Simulation summary

With r2SCAN, we obtain for orthorhombic CaSc₂Se₃ (Immm, no. 71) a mean Ca Bader volume of 12.9 Å^3, a mean Sc Bader volume of 12.0 Å^3 and a mean Se Bader volume of 31.6 Å^3.
Calculations on tetragonal Mg₃Ag₇Ga₂ (I4/mmm, no. 139) with r2SCAN yield a mean Mg Bader volume of 6.0 Å^3, a mean Ag Bader volume of 21.6 Å^3 and a mean Ga Bader volume of 18.9 Å^3.